Simulation summary

Compound & Space group & Case & Functional & Remark & Core-level P 2p binding-energy shift (relative to the perfect crystal) [eV] \\
\hline
zinc-blende gallium monophosphide & No. 216 & defect pair of Ga-site Cd and P-site S, charge 0, atom: P with 3 Ga at 2.32 to 2.33 Å and 1 Cd at 2.48 Å, 2.5 Å from the defect & PBEsol ΔSCF on r2SCAN geometries & such values missed their lab check, which had only other elements; one k-point can split like atoms by about 0.3 eV & -0.35 \\